Calculated properties

compound	symmetry	method	reflectance (450 nm) [%]	reflectance (550 nm) [%]	reflectance (633 nm) [%]	reflectance (650 nm) [%]
orthorhombic AlAgMg	Pnma	r2SCAN	72	64	59	58
Ti2IrCu	Fm-3m	r2SCAN	47	42	38	43
NdPtSb	P63mc	r2SCAN	41	48	51	51
tetragonal InNi2Nb2	P4/mbm	r2SCAN	59	57	57	57
orthorhombic Ag5NiMg6	Immm	r2SCAN	79	74	68	68
tetragonal Zn5AuPd2	I4/mmm	r2SCAN	51	70	85	86
tetragonal CuPt9Hf2	P4/mmm	r2SCAN	60	61	61	60
tetragonal In3AuLa	I4mm	r2SCAN	58	58	60	61
GeS	Amm2	r²SCAN+rVV10	45	42	42	41
monoclinic Ga5Au2Ca	C2/m	r2SCAN	68	68	68	68
orthorhombic Pd3Se2	Cmcm	r2SCAN	44	58	66	68
orthorhombic PtHoSi	Pnma	r2SCAN	39	45	45	45
SrPdAuIn2	P4/nmm	r2SCAN	58	70	72	72
orthorhombic Zr3P2	Pnma	r2SCAN	43	47	52	52
monoclinic VZrS4	C2/m	r²SCAN+rVV10	31	36	35	35
hexagonal Rh3ScB2	P6/mmm	r2SCAN	42	45	51	52